{"compound": "inward migration of Cl at Si-terminated C49-TiSi2(021)", "system": "axes a < c < b, 1.2 Cl atoms/nm², from its most stable site on the surface to that up to 2.37 Å deep", "method": "BEEF-vdW on rescaled rev-vdW-DF2 geometries", "remark": "not checked against measurements; the real surface would probably be partly covered by its own adatoms; the saddle leads to a state with a displaced host atom", "overall activation energy (no ZPE) [eV]": 6.89}
{"compound": "outward diffusion of B at the Ni-terminated δ-Ni2Si(100) surface", "system": "axes b < a < c, 1.9 B atoms/nm², from its most stable site up to 2.15 Å deep to that on the surface", "method": "RPBE on rescaled rev-vdW-DF2 geometries", "remark": "not checked against measurements", "overall activation energy (no ZPE) [eV]": 1.13}
{"compound": "outward migration of boron at the Al/Rh-terminated (110) surface of RhAl", "system": "1.3 B atoms/nm², from its most stable site 2.15 to 4.3 Å deep to that up to 2.15 Å deep", "method": "rev-vdW-DF2", "remark": "not checked against measurements", "overall activation energy (no ZPE) [eV]": 0.55, "ΔZPE‡ [eV]": -0.03, "frequency prefactor evaluated at 300 °C [s⁻¹]": 8.7e+12}
{"compound": "hydroxylated monoclinic HfO2(-111), with 2.3 terminal OH and 2.3 bridging OH per nm²", "system": "reaction O-H* + (O)2Hf(NMe2)2* → (O)3Hf(NMe2)* + HNMe2 (later ligand exchange; following O-H* + Hf(NMe2)4 → O-Hf(NMe2)3* + HNMe2 and then O-H* + O-Hf(NMe2)3* → (O)2Hf(NMe2)2* + HNMe2; the grafted Hf is bonded to four O of the surface), 1.31 nm² cell", "method": "ωB97M-V//r2SCAN+rVV10", "remark": "r2SCAN+rVV10 missed its lab check on barriers; may be largely strain; the path ends above the lowest product, and the step's own rise may be far lower", "ΔE‡_overall, largest rise from any state to a subsequent one, desorption step included [eV]": 2.09}
{"compound": "hydroxylated bixbyite In2O3(111), with 3.4 bridging OH per nm²", "system": "etch step *In + *OH + HF(g) + NH3(g) → *In-F + H2O(g) + NH3(g) (HF turning OH into H2O, with NH3 as the proton's relay), 1.78 nm² cell", "method": "RPBE//r2SCAN+rVV10", "remark": "not checked against measurements; a better way to the gas may need less; a higher saddle may lie on the way; includes a rearrangement after desorption; the barrier may be largely the molecule's release from another site; the saddle covers only a later part of the step", "ΔE_overall (maximum of later-state minus earlier-state energy, incl. desorption) [eV]": 1.20}
{"compound": "fluorinated (-111)-oriented slab of monoclinic ZrO2 with 18.0 × 10¹⁴ fluorine atoms per cm²", "system": "ligand transfer F* + AlCl2(CH3) → Cl* + AlFCl(CH3), which hands Cl to a top Zr atom (originally bonded to 5 F and 3 O), 1.33 nm² cell", "method": "RPBE//r2SCAN+rVV10", "remark": "r2SCAN+rVV10 missed its lab check on barriers; a higher saddle may lie on the way; a more strongly bound state lies off this path; the barrier may be largely the molecule's release from another site; the starting site has a lower form; the surface is metastable, as it has a lower form", "max_(i<j) (Ej − Ei) along the reaction path, including desorption [eV]": 0.34}
{"compound": "inward migration of O at the Si-terminated t-MoSi2(112) surface", "system": "the most weakly bound atom of an adsorbed layer of 9.7 O atoms/nm² (8 per cell), with the others left on the surface, from its most stable site on the surface to that up to 2.15 Å deep", "method": "rev-vdW-DF2", "remark": "not checked against measurements; the layer reconstructs the surface, and other reconstructions may be lower; metastable, as a structure with another adatom moved lies lower", "overall activation energy (no ZPE) [eV]": 1.38, "ΔZPE‡ [eV]": -0.03, "frequency prefactor evaluated at 300 °C [s⁻¹]": 7.2e+12}
{"compound": "α-cristobalite SiO2(101) with 4.9 single silanols per nm²", "system": "reaction O-SiH2I* + H2O2 → O-SiHI(OH)* + H2O (oxidant's insertion; following O-H* + SiH2I2 → O-SiH2I* + HI; the grafted Si is bonded to one O of the surface), 1.63 nm² cell", "method": "HSE06-D3(BJ)//r2SCAN+rVV10 with a ωB97M-V cluster correction", "remark": "not checked against measurements; a lower path may exist; other bonds change too", "effective activation barrier E_eff (maximum height of any state above any preceding state, desorption included) [eV]": 1.55}
{"compound": "HfF4 surface with (-111) orientation", "system": "ligand transfer F* + AlCl(CH3)2 → Cl* + AlF(CH3)2, which hands Cl to a top Hf atom (originally bonded to 6 F), 1.78 nm² cell", "method": "HSE06-D3(BJ)//r2SCAN+rVV10", "remark": "r2SCAN+rVV10 missed its lab check on barriers; a higher saddle may lie on the way; a lower path may exist; a more strongly bound state lies off this path", "max_(i<j) (Ej − Ei) along the reaction path, including desorption [eV]": 1.60}
{"compound": "Ta(110) with its terrace covered by 3.3 F per nm²", "system": "etch step *TaOF + *F → TaOF2(g) (the Ta is an adatom, and takes F from the terrace), 1.23 nm² cell", "method": "RPBE//r2SCAN+rVV10", "remark": "not checked against measurements; the open-shell product is less sure", "max_(i<j) (Ej − Ei) along the reaction path, including desorption [eV]": 3.52}
{"compound": "ScF3(100) surface at its five-coordinated site", "system": "ligand transfer F* + SiHCl(CH3)2 → Cl* + SiHF(CH3)2, which hands Cl to a top Sc atom (originally bonded to 5 F), 1.62 nm² cell", "method": "rev-vdW-DF2//r2SCAN+rVV10", "remark": "r2SCAN+rVV10 missed its lab check on barriers; a lower path may exist; a more strongly bound state lies off this path", "max_(i<j) (Ej − Ei) along the reaction path, including desorption [eV]": 0.72}
{"compound": "F-terminated Si(100)-(2×1) (one F per dimer atom)", "system": "etch step (*Si)2(*SiF)Si• + SF4(g) → (*Si)2(*SiF)SiF + SF3(g) (the dangling bond taking F from SF4), 1.18 nm² cell", "method": "HSE06-D3(BJ)//r2SCAN+rVV10 with a ωB97M-V cluster correction", "remark": "r2SCAN+rVV10 missed its lab check on barriers; a structure isn't fully relaxed; semilocal DFT tends to lower or remove radicals' barriers", "ΔE_overall (maximum of later-state minus earlier-state energy, incl. desorption) [eV]": 0.37}
{"compound": "inward migration of oxygen at the stepped (211) surface of iridium", "system": "the most weakly bound atom of an adsorbed layer of 15.1 O atoms/nm² (11 per cell), with the others left on the surface, from its most stable site up to 2.15 Å deep to that 2.15 to 4.3 Å deep", "method": "RPBE on rescaled rev-vdW-DF2 geometries", "remark": "not checked against measurements", "overall activation energy (no ZPE) [eV]": 3.68}
{"compound": "outward migration of atomic nitrogen at the aluminum-terminated (100) surface of NiAl", "system": "the most weakly bound atom of an adsorbed layer of 4.5 N atoms/nm² (3 per cell), with the others left on the surface, from its most stable site up to 2.15 Å deep to that on the surface", "method": "RPBE on rescaled rev-vdW-DF2 geometries", "remark": "not checked against measurements", "overall activation energy (no ZPE) [eV]": 0.02}
{"compound": "Cl diffusion toward the bulk at the Al-terminated Al3Ta(110) surface", "system": "1.4 Cl atoms/nm², from its most stable site on the surface to that 2.15 to 5 Å deep", "method": "RPBE on rescaled rev-vdW-DF2 geometries", "remark": "not checked against measurements; the saddle leads to a state with a displaced host atom", "overall activation energy (no ZPE) [eV]": 7.16}
{"compound": "fluorine-terminated rutile SnO2(110) at 9.3 F nm⁻²", "system": "ligand transfer F* + Hhfac → hfac* + HF, which hands hfac to a top Sn atom (originally bonded to 5 O and 1 F), 1.29 nm² cell", "method": "HSE06-D3(BJ)//r2SCAN+rVV10", "remark": "r2SCAN+rVV10 missed its lab check on barriers; a lower path may exist; its electronic state is in doubt; sensitive to the slab's thickness", "max_(i<j) (Ej − Ei) along the reaction path, including desorption [eV]": 1.05}
{"compound": "inward diffusion of O at the Pd(111) surface", "system": "the most weakly bound atom of an adsorbed layer of 5.0 O atoms/nm² (3 per cell), with the others left on the surface, from its most stable site on the surface to that up to 2.15 Å deep", "method": "r2SCAN+rVV10 on rescaled rev-vdW-DF2 geometries", "remark": "not checked against measurements", "overall activation energy (no ZPE) [eV]": 1.19}
{"compound": "CuCl surface with (110) orientation", "system": "ligand transfer Cl* + BBr3 → Br* + BClBr2, which hands Br to a top Cu atom (originally bonded to 3 Cl), 1.60 nm² cell", "method": "r2SCAN+rVV10", "remark": "this method missed its lab check on barriers; includes a rearrangement after desorption; the ligand ends on another atom; the whole slab distorted, so it may not be the real surface", "max_(i<j) (Ej − Ei) along the reaction path, including desorption [eV]": 0.53}
{"compound": "oxygen ingress at the Al/Ru-terminated (110) face of RuAl", "system": "the most weakly bound atom of an adsorbed layer of 10.5 O atoms/nm² (8 per cell), with the others left on the surface, from its most stable site up to 2.15 Å deep to that 2.15 to 4.3 Å deep", "method": "rev-vdW-DF2", "remark": "not checked against measurements", "overall activation energy (no ZPE) [eV]": 1.80, "ΔZPE‡ [eV]": -0.02, "frequency prefactor evaluated at 300 °C [s⁻¹]": 6.9e+12}
{"compound": "inward diffusion of F at the Si/Ti-terminated TiSi(210) surface", "system": "axes b < c < a, the most weakly bound atom of an adsorbed layer of 5.1 F atoms/nm² (5 per cell), with the others left on the surface, from its most stable site on the surface to that up to 2.15 Å deep", "method": "BEEF-vdW on rescaled rev-vdW-DF2 geometries", "remark": "not checked against measurements", "overall activation energy (no ZPE) [eV]": 2.22}
{"compound": "uncovered GaSb (110) crystal face", "system": "etch step *SbH2 + *SbH → *Sb + SbH3(g) (SbH3 forming from SbH2 and a neighbouring SbH; once the site has reacted with 3 HCl), 1.58 nm² cell", "method": "rev-vdW-DF2//r2SCAN+rVV10", "remark": "not checked against measurements; a better way to the gas may need less; a higher saddle may lie on the way; includes a rearrangement after desorption; other bonds change too; the initial surface may have a lower form; the path doesn't form the gaseous product", "ΔE_overall (maximum of later-state minus earlier-state energy, incl. desorption) [eV]": 1.36}
{"compound": "bulkward diffusion of S at Co(0001) (ferromagnetic)", "system": "2.1 S atoms/nm², from its most stable site on the surface to that 2.15 to 4.3 Å deep", "method": "r2SCAN+rVV10 on rescaled rev-vdW-DF2 geometries", "remark": "not checked against measurements; the saddle leads to a state with a displaced host atom", "overall activation energy (no ZPE) [eV]": 4.82}
{"compound": "C out-diffusion at the ferromagnetic Ni(111) surface", "system": "2.1 C atoms/nm², from its most stable site 2.15 to 4.3 Å deep to that up to 2.15 Å deep", "method": "rev-vdW-DF2", "remark": "this method missed its lab check", "overall activation energy (no ZPE) [eV]": 1.92, "ΔZPE‡ [eV]": -0.02, "frequency prefactor evaluated at 300 °C [s⁻¹]": 8.1e+12}
{"compound": "fluorinated α-Al2O3(0001) with 10.2 F/nm²", "system": "ligand transfer F* + BCl3 → Cl* + BFCl2, which hands Cl to a top Al atom (originally bonded to 2 O and 2 F), 1.37 nm² cell", "method": "RPBE//r2SCAN+rVV10", "remark": "r2SCAN+rVV10 missed its lab check on barriers; a lower path may exist; a more strongly bound state lies off this path; the starting site has a lower form", "max_(i<j) (Ej − Ei) along the reaction path, including desorption [eV]": 0.53}
{"compound": "fluorine ingress at the Ni/Si-terminated (111) face of NiSi", "system": "axes b < a < c, the most weakly bound atom of an adsorbed layer of 5.2 F atoms/nm² (4 per cell), with the others left on the surface, from its most stable site up to 2.15 Å deep to that 2.15 to 4.3 Å deep", "method": "r2SCAN+rVV10 on rescaled rev-vdW-DF2 geometries", "remark": "not checked against measurements; metastable, as a structure with another adatom moved lies lower", "overall activation energy (no ZPE) [eV]": 0.48}
{"compound": "outward diffusion of P at the Si-terminated PtSi(011) surface", "system": "axes b < a < c, 1.3 P atoms/nm², from its most stable site up to 2.37 Å deep to that on the surface", "method": "rev-vdW-DF2", "remark": "not checked against measurements; metastable, as a structure with a displaced host atom lies over 1 eV lower; the saddle leads to a state with a displaced host atom", "overall activation energy (no ZPE) [eV]": 0.22, "ΔZPE‡ [eV]": -0.02, "frequency prefactor evaluated at 300 °C [s⁻¹]": 6.2e+12}
{"compound": "Ru(10-10) with its terrace covered by 9.8 O per nm²", "system": "etch step *RuO + *O → RuO2(g) (the Ru is an adatom, and takes O from the terrace), 0.92 nm² cell", "method": "rev-vdW-DF2//r2SCAN+rVV10", "remark": "not checked against measurements; a structure isn't fully relaxed; another form of the site takes a further ligand with no barrier; its electronic state is in doubt; r2SCAN+rVV10's magnetism here may be an artefact; the open-shell product is less sure", "max_(i<j) (Ej − Ei) along the reaction path, including desorption [eV]": 2.66}
{"compound": "GaN(0001) at θ(F) = 0.75 ML with respect to top-layer Ga", "system": "ligand transfer F* + Hacac → acac* + HF, which hands acac to a top Ga atom (originally bonded to 3 N and 3 F), 1.40 nm² cell", "method": "rev-vdW-DF2//r2SCAN+rVV10", "remark": "r2SCAN+rVV10 missed its lab check on barriers; a higher saddle may lie on the way; a more strongly bound state lies off this path; other bonds change too; the barrier may be largely the molecule's release from another site; the polar slab has an unscreened field", "max_(i<j) (Ej − Ei) along the reaction path, including desorption [eV]": 1.13}